Computed values

Task: estimate the DFT (PBEsol) result for Mg2CdZnTe4 (space group P-4m2).
Answer: mean atomic volume 32 Å³/atom

Task: estimate the hybrid DFT (HSE06) result for Cs2Na2Mg4Sb3As (space group I4mm).
Answer: elastic-constant Debye temperature TD 165.2 K